When hexagonal Cs6PbSe4 (P63mc, No. 186) is calculated with r2SCAN+rVV10, the ε(0) is 8.8. When hexagonal La5Ge3 (P63/mcm, No. 193) is calculated with r²SCAN, the cell volume per atom is 30.7 Å³ per atom.